Computed values

formula  symmetry  case  experiment  theory  remark  result
monoclinic WMoC2O2  Cm, #8  -  -  DFT-LDA  -  mean density of states in a window of roughly ±0.2 eV centred on EF 0.303 states/eV per atom
cubic RbAgF3  Pm-3m, #221  -  -  GGA-PBEsol  -  mean density of states in a window of roughly ±0.2 eV centred on EF 0.273 states/eV per atom
orthorhombic Ta3WMo2  Amm2, #38  -2.25% uniaxial strain along [010]  -  GGA-PBEsol  -  mean density of states in a window of roughly ±0.2 eV centred on EF 0.667 states/eV per atom; total energy per atom referenced to zero strain 5.588 meV/atom; applied uniaxial stress (σ > 0 for tension) -4.426 GPa
orthorhombic SrNbO3  Cmcm, #63  -  -  AM05  -  mean density of states in a window of roughly ±0.2 eV centred on EF 0.335 states/eV per atom
tetragonal Sc2Ru3Co3C2  P-4m2, #115  -  -  GGA-PBE  -  mean density of states in a window of roughly ±0.2 eV centred on EF 0.570 states/eV per atom
hcp cobalt  P63/mmc, #194  at 6 GPa  Co (P63/mmc) at ambient pressure: ordered moment 1.72 μB (for Co, 0 K, neutron diffraction)  r²SCAN  -  mean density of states in a window of roughly ±0.2 eV centred on EF 0.759 states/eV per atom; mean magnitude of the group velocity on the Fermi surface 3.678 10⁵ m/s; spin polarization near the Fermi level -68.34 %; largest atomic spin magnetic moment 1.754 μB
orthorhombic Hg5ZnP2BiAs  Amm2, #38  -  -  RPBE  doubtful  mean density of states in a window of roughly ±0.2 eV centred on EF 0.161 states/eV per atom
CoPt3GeSi3  Pm  -  -  vdW-DF-cx  -  mean density of states in a window of roughly ±0.2 eV centred on EF 0.288 states/eV per atom